Calculated properties

[r2SCAN] InGaZnO4 (amorphous, quench rate = 270 K/ps), Ga atom (neighbours O at 1.85, 1.89, 1.95 and 2.03 Å; H at 1.74 Å; nearest metal Ga at 2.88 Å; 1.74 Å from the defect) at an O vacancy holding two H (charge 0; as two H on metals; the missing O was bonded to 2 In and 2 Ga; nearest metals Ga at 1.8 Å, In at 2.1 Å, Ga at 2.4 Å, In at 2.5 Å and In at 3.6 Å) (remark: not checked against measurements; a learned potential made the glass; with the core hole its sign may differ): Ga 1s binding energy shift without final-state effects, relative to the Ga average in the defect-free film = 0.41 eV, initial-state ΔBE(Ga 1s) vs. the same atom without the defect = -0.22 eV
[r2SCAN] amorphous mixed oxide of indium, gallium and zinc in the atomic proportions 2:1:1, Ga atom (bonded to 5 O; to 4 O without the defect; 3.49 Å from the defect) at interstitial H (charge -1; as H on metal; nearest metals Zn at 1.6 Å, In at 1.8 Å, In at 3.2 Å, In at 3.4 Å and Ga at 3.5 Å) (remark: not checked against measurements; a learned potential made the glass; usually not the lowest form at this charge; includes a lasting rearrangement of the glass; without the cell's charged background, about 0.2 eV higher per unit of positive charge; with the core hole its sign may differ): Ga 1s binding energy shift without final-state effects, relative to the Ga average in the defect-free film = -0.25 eV, initial-state ΔBE(Ga 1s) vs. the same atom without the defect = 0.10 eV
[r2SCAN] amorphous mixed oxide of indium, gallium and zinc in the atomic proportions 1:1:2, Ga atom (bonded to 4 O; 3.52 Å from the defect) at interstitial H (charge -1; as H on metal; nearest metals Zn at 1.7 Å, Ga at 1.7 Å, Zn at 2.9 Å, Zn at 3.0 Å and In at 3.3 Å) (remark: not checked against measurements; a learned potential made the glass; usually not the lowest form at this charge; includes a lasting rearrangement of the glass; without the cell's charged background, about 0.2 eV higher per unit of positive charge; with the core hole its sign may differ): Ga 1s binding energy shift without final-state effects, relative to the Ga average in the defect-free film = -0.30 eV, initial-state ΔBE(Ga 1s) vs. the same atom without the defect = -0.16 eV
[r2SCAN] amorphous mixed oxide of indium, gallium and zinc in the atomic proportions 1:1:4, Ga atom (neighbours O at 1.83, 1.86 and 1.92 Å; H at 1.56 Å; nearest metal Zn at 2.85 Å; 1.56 Å from the defect) at interstitial H (charge -1; as H on metal; nearest metals Ga at 1.6 Å, Zn at 2.6 Å, Zn at 2.9 Å, Zn at 3.0 Å and Zn at 3.0 Å) (remark: not checked against measurements; a learned potential made the glass; usually not the lowest form at this charge; without the cell's charged background, about 0.2 eV higher per unit of positive charge; with the core hole its sign may differ): Ga 1s binding energy shift without final-state effects, relative to the Ga average in the defect-free film = 0.12 eV, initial-state ΔBE(Ga 1s) vs. the same atom without the defect = -0.16 eV
[r2SCAN] amorphous InGaO_x (In/Ga = 1/2), Ga atom (neighbours O at 1.89, 1.91, 2.04, 2.05 and 2.09 Å; nearest metal Ga at 3.02 Å; 3.66 Å from the defect) at interstitial H (charge +1; as a hydroxyl; nearest metals Ga at 2.4 Å, In at 2.5 Å, Ga at 2.6 Å, In at 2.7 Å and Ga at 2.8 Å) (remark: not checked against measurements; a learned potential made the glass; without the cell's charged background, about 0.2 eV higher per unit of positive charge; with the core hole its sign may differ): Ga 1s binding energy shift without final-state effects, relative to the Ga average in the defect-free film = 0.15 eV, initial-state ΔBE(Ga 1s) vs. the same atom without the defect = 0.24 eV
[r2SCAN] amorphous mixed oxide of indium, gallium and zinc in the atomic proportions 4:2:3, Ga atom (bonded to 6 O; to 5 O without the defect; 3.86 Å from the defect) at interstitial H (charge -1; as H on metal; nearest metals Zn at 1.6 Å, Zn at 2.0 Å, Ga at 2.5 Å, In at 3.2 Å and In at 3.2 Å) (remark: not checked against measurements; a learned potential made the glass; usually not the lowest form at this charge; without the cell's charged background, about 0.2 eV higher per unit of positive charge; with the core hole its sign may differ): Ga 1s binding energy shift without final-state effects, relative to the Ga average in the defect-free film = 0.16 eV, initial-state ΔBE(Ga 1s) vs. the same atom without the defect = -0.10 eV
[r2SCAN] amorphous GaZnO_x (Ga/Zn = 1/1), Ga atom (bonded to 4 O; 3.17 Å from the defect) at an O vacancy (charge +2; the missing O was bonded to 1 Ga and 2 Zn; nearest metals Ga at 1.8 Å, Zn at 2.1 Å, Zn at 2.2 Å, Ga at 3.2 Å and Zn at 3.5 Å) (remark: not checked against measurements; a learned potential made the glass; without the cell's charged background, about 0.2 eV higher per unit of positive charge; with the core hole its sign may differ): Ga 1s binding energy shift without final-state effects, relative to the Ga average in the defect-free film = 0.51 eV, initial-state ΔBE(Ga 1s) vs. the same atom without the defect = 0.37 eV
[r2SCAN] amorphous Ga-Zn oxide (Ga:Zn = 1:2), Ga atom (bonded to 4 O; 3.35 Å from the defect) at interstitial H (charge -1; as a hydroxyl; nearest metals Ga at 2.4 Å, Zn at 2.5 Å, Zn at 2.5 Å, Zn at 2.6 Å and Zn at 3.0 Å) (remark: not checked against measurements; a learned potential made the glass; it may ionize in a larger cell; metals trap two of the electrons, and in HSE06 such forms are almost never as stable as charge +1; without the cell's charged background, about 0.2 eV higher per unit of positive charge; with the core hole its sign may differ): Ga 1s binding energy shift without final-state effects, relative to the Ga average in the defect-free film = -0.07 eV, initial-state ΔBE(Ga 1s) vs. the same atom without the defect = -0.13 eV
[r2SCAN] amorphous mixed oxide of indium, gallium and zinc in the atomic proportions 1:3:6, Ga atom (bonded to 4 O; 2.81 Å from the defect) at interstitial H (charge +1; as a hydroxyl; nearest metals Zn at 2.4 Å, Zn at 2.5 Å, Zn at 2.5 Å, Zn at 2.6 Å and Ga at 2.8 Å) (remark: not checked against measurements; a learned potential made the glass; without the cell's charged background, about 0.2 eV higher per unit of positive charge; with the core hole its sign may differ): Ga 1s binding energy shift without final-state effects, relative to the Ga average in the defect-free film = 0.13 eV, initial-state ΔBE(Ga 1s) vs. the same atom without the defect = 0.13 eV
[r2SCAN] amorphous mixed oxide of indium, gallium and zinc in the atomic proportions 1:2:1, Ga atom (bonded to 5 O; to 4 O without the defect; 2.33 Å from the defect) at interstitial H (charge -1; as a hydroxyl; nearest metals Ga at 2.3 Å, In at 2.4 Å, Ga at 2.6 Å, Zn at 2.6 Å and In at 2.6 Å) (remark: not checked against measurements; a learned potential made the glass; metals trap two of the electrons, and in HSE06 such forms are almost never as stable as charge +1; includes a lasting rearrangement of the glass; without the cell's charged background, about 0.2 eV higher per unit of positive charge; with the core hole its sign may differ): Ga 1s binding energy shift without final-state effects, relative to the Ga average in the defect-free film = 0.08 eV, initial-state ΔBE(Ga 1s) vs. the same atom without the defect = -0.08 eV
[r2SCAN] amorphous InGaO_x (In/Ga = 1/1), Ga atom (bonded to 4 O; 3.50 Å from the defect) at an O vacancy holding one H (charge -1; as H on metal; the missing O was bonded to 1 In and 2 Ga; nearest metals Ga at 1.9 Å, Ga at 2.1 Å, In at 2.2 Å, In at 3.5 Å and Ga at 3.7 Å) (remark: not checked against measurements; a learned potential made the glass; metals trap two of the electrons, and in HSE06 such forms are almost never as stable as charge +1; without the cell's charged background, about 0.2 eV higher per unit of positive charge; with the core hole its sign may differ): Ga 1s binding energy shift without final-state effects, relative to the Ga average in the defect-free film = 0.21 eV, initial-state ΔBE(Ga 1s) vs. the same atom without the defect = 0.04 eV
[r2SCAN] amorphous GaZnO_x (Ga/Zn = 2/1), Ga atom (bonded to 4 O; to 5 O without the defect; 2.99 Å from the defect) at an O vacancy holding two H (charge +2; as one H on metal and a hydroxyl; the missing O was bonded to 3 Ga; nearest metals Ga at 1.6 Å, Ga at 2.0 Å, Ga at 2.7 Å, Ga at 3.4 Å and Ga at 3.4 Å) (remark: not checked against measurements; a learned potential made the glass; includes a lasting rearrangement of the glass; without the cell's charged background, about 0.2 eV higher per unit of positive charge; with the core hole its sign may differ): Ga 1s binding energy shift without final-state effects, relative to the Ga average in the defect-free film = 0.09 eV, initial-state ΔBE(Ga 1s) vs. the same atom without the defect = 0.05 eV
[r2SCAN] Ga2O3 with an amorphous structure, Ga atom (bonded to 4 O; to 5 O without the defect; 2.66 Å from the defect) at interstitial H (charge +1; as a hydroxyl; nearest metals Ga at 2.4 Å, Ga at 2.4 Å, Ga at 2.7 Å, Ga at 2.7 Å and Ga at 2.7 Å) (remark: not checked against measurements; a learned potential made the glass; without the cell's charged background, about 0.2 eV higher per unit of positive charge; with the core hole its sign may differ): Ga 1s binding energy shift without final-state effects, relative to the Ga average in the defect-free film = -0.12 eV, initial-state ΔBE(Ga 1s) vs. the same atom without the defect = 0.35 eV
[r2SCAN] amorphous InGaO_x (In/Ga = 1/5), Ga atom (bonded to 5 O; 3.69 Å from the defect) at an O vacancy holding one H (charge +1; as H on metal; the missing O was bonded to 1 In and 3 Ga; nearest metals Ga at 2.0 Å, In at 2.3 Å, Ga at 2.4 Å, Ga at 2.9 Å and In at 3.6 Å) (remark: not checked against measurements; a learned potential made the glass; without the cell's charged background, about 0.2 eV higher per unit of positive charge; with the core hole its sign may differ): Ga 1s binding energy shift without final-state effects, relative to the Ga average in the defect-free film = 0.32 eV, initial-state ΔBE(Ga 1s) vs. the same atom without the defect = 0.11 eV
[r2SCAN] amorphous mixed oxide of indium, gallium and zinc in the atomic proportions 2:2:1, Ga atom (bonded to 5 O; to 4 O without the defect; 2.37 Å from the defect) at interstitial H (charge +1; as a hydroxyl; nearest metals Ga at 2.4 Å, In at 2.6 Å, In at 2.7 Å, In at 3.0 Å and Ga at 3.3 Å) (remark: not checked against measurements; a learned potential made the glass; includes a lasting rearrangement of the glass; without the cell's charged background, about 0.2 eV higher per unit of positive charge; with the core hole its sign may differ): Ga 1s binding energy shift without final-state effects, relative to the Ga average in the defect-free film = 0.43 eV, initial-state ΔBE(Ga 1s) vs. the same atom without the defect = 0.23 eV